DFT results

According to hybrid DFT (HSE06), Tl3YSb2S6 (C2/m) has a theoretical direct band gap of 1.42 eV, a theoretical fundamental gap including spin–orbit effects of 1.19 eV and a theoretical direct gap E_g,dir with spin-orbit coupling included of 1.27 eV.
According to r²SCAN+rVV10, half-Heusler NdPdBi has an electron band mass of 0.48 mₑ.